{"compound": "CaFe4MgO6", "space_group": "C2/m", "method": "r²SCAN", "magnetization M [μ_B/atom]": 1.33}
{"compound": "InSr3", "space_group": "P4/mmm", "method": "N12-SX", "average DOS within approximately ±0.2 eV of the Fermi level [states/eV per atom]": 0.700, "average band velocity magnitude at E_F [10⁵ m/s]": 5.278}